First-principles data

compound  case  theory  remark  ¹⁷O C_Q [MHz]  η<sub>Q</sub>
low-density amorphous InGaZnO<sub>4</sub> (5.24 g/cm³)  O atom (bonded to 1 In, 1 Ga and 1 Zn; 3.22 Å from the defect) at interstitial H (charge -1; as H on metal; nearest metals In at 1.8 Å, In at 2.8 Å, Ga at 3.0 Å, Zn at 3.2 Å and In at 3.3 Å)  DFT (r2SCAN)  such values missed their lab check; a learned potential made the glass; usually not the lowest form at this charge; includes a lasting rearrangement of the glass  5.61  0.10